DFT results

Compound  Symmetry  Theory  Result
PaRuGa2  Cmcm  r2SCAN  transport spin polarization (negative if minority spins dominate) 0.0 %
Ga2PbRh3  P6/mmm, hexagonal  r²SCAN+rVV10  transport spin polarization (negative if minority spins dominate) 0.0 %; root mean square Fermi velocity 6.68 10⁵ m/s; lowest plasma frequency ωp along any direction 2.53 eV; ρλ figure of merit 23.7 10⁻¹⁶ Ω m²; ρλ figure of merit along the optimum axis 12.0 10⁻¹⁶ Ω m²; product of bulk resistivity and mean free path along the least favourable axis 46.3 10⁻¹⁶ Ω m²
Sc2MgGa2  P4/mbm  r2SCAN  transport spin polarization (negative if minority spins dominate) 0.0 %; lowest plasma frequency ωp along any direction 2.95 eV; free-carrier plasma frequency along the direction where it is highest 4.22 eV; ρλ figure of merit 16.4 10⁻¹⁶ Ω m²; ρλ figure of merit along the optimum axis 10.5 10⁻¹⁶ Ω m²; product of bulk resistivity and mean free path along the least favourable axis 22.8 10⁻¹⁶ Ω m²
CoCuBe2  P4/mmm  r2SCAN  transport spin polarization (negative if minority spins dominate) 0.0 %
Na5SnTe  P63/mmc, hexagonal  r2SCAN  transport spin polarization (negative if minority spins dominate) 0.0 %; lowest plasma frequency ωp along any direction 0.18 eV; free-carrier plasma frequency along the direction where it is highest 2.94 eV; ρλ figure of merit 40.6 10⁻¹⁶ Ω m²; ρλ figure of merit along the optimum axis 27.1 10⁻¹⁶ Ω m²; root mean square Fermi velocity 4.31 10⁵ m/s
Mn3SnH  Pm-3m  r2SCAN  transport spin polarization (negative if minority spins dominate) 0.0 %; lowest plasma frequency ωp along any direction 3.14 eV; free-carrier plasma frequency along the direction where it is highest 3.14 eV; ρλ figure of merit 21.5 10⁻¹⁶ Ω m²; ρλ figure of merit along the optimum axis 21.5 10⁻¹⁶ Ω m²; product of bulk resistivity and mean free path along the least favourable axis 21.5 10⁻¹⁶ Ω m²
PaUCo2  P213  r2SCAN  transport spin polarization (negative if minority spins dominate) 9 %; lowest plasma frequency ωp along any direction 2.38 eV; free-carrier plasma frequency along the direction where it is highest 2.38 eV; ρλ figure of merit 18.9 10⁻¹⁶ Ω m²; ρλ figure of merit along the optimum axis 18.9 10⁻¹⁶ Ω m²; product of bulk resistivity and mean free path along the least favourable axis 18.9 10⁻¹⁶ Ω m²
Y3RuI3  P21/m  r²SCAN+rVV10  transport spin polarization (negative if minority spins dominate) 0.0 %; root mean square Fermi velocity 1.82 10⁵ m/s; lowest plasma frequency ωp along any direction 0.38 eV; ρλ figure of merit 140.3 10⁻¹⁶ Ω m²; ρλ figure of merit along the optimum axis 62.3 10⁻¹⁶ Ω m²; product of bulk resistivity and mean free path along the least favourable axis 451.4 10⁻¹⁶ Ω m²